PtSnS<sub>4</sub> (P2/m), (100) plane strained biaxially by +1%; DFT (LDA); calculated smallest direct gap: 0.841 eV
Cd3AlGaSnO8 (Cm), +2% biaxial strain in the (010) plane, other dimensions held; DFT (PBE); mean distance to the nearest neighbour: 2.051 Å; shortest distance from Al to its first shell of neighbours: 1.926 Å; longest distance from Al to its first shell of neighbours: 1.961 Å
CdGe<sub>2</sub>SiTe<sub>5</sub> (P3m1); rev-vdW-DF2; density of states within about 0.2 eV of the Fermi level: 0.604 states/eV per atom
magnesium tin nitride (MgSnN<sub>2</sub>) (R3m), at the lattice parameters of MgGeN<sub>2</sub>; PET-OMAD-S (machine-learned potential); lowest optical phonon at the zone centre (negative if imaginary): 86.83 cm⁻¹
fcc gold; DFT (r2SCAN); bulk modulus: 156 GPa [expt.: bulk modulus 171 GPa]
SnSiC<sub>2</sub> (R3m); SevenNet-0 (machine-learned potential); lowest optical phonon at the zone centre (negative if imaginary): 173.7 cm⁻¹
Na<sub>5</sub>RbS<sub>6</sub> (Amm2), +3% biaxial strain parallel to (010), zero out-of-plane strain; DFT (PBEsol); calculated smallest direct gap: 1.643 eV
zirconium ditelluride (ZrTe<sub>2</sub>), 2D sheet, +0.75% equibiaxial in-plane strain; DFT (PBEsol); lowest optical phonon at the zone centre (negative if imaginary): 97.22 cm⁻¹